formula  symmetry  theory  result
BaLaCuSe2S  Cmcm, No. 63  r2SCAN+rVV10  single-crystal elastic constant C11 99.4 GPa; single-crystal elastic constant C12 36.7 GPa; single-crystal elastic constant C13 26.5 GPa; single-crystal elastic constant C22 69.9 GPa; single-crystal elastic constant C23 36.8 GPa; single-crystal elastic constant C33 106 GPa
radium cadmium tantalum oxide (Ra3CdTa2O9)  P-3m1, No. 164  r2SCAN meta-GGA  distance to the convex hull 0.0 meV per atom; cohesive energy per atom 6.12 eV/atom; volumetric mass density 9.55 g/cm^3; ΔHf (incl. SOC) -2.987 eV/atom